Sr$_{3}$Pd$_{4}$Bi$_{2}$Sb$_{2}$ (P-3m1)
functional: r2SCAN-L
density of states within about 0.4 eV of the Fermi level: 0.358 states/eV per atom

Sn$_{4}$Sb$_{3}$Te (Cmmm), Sb$_{\mathrm{i}}^{0}$, supercell of 32 atoms
functional: SG4
density of states within about 0.4 eV of the Fermi level: 0.449 states/eV per atom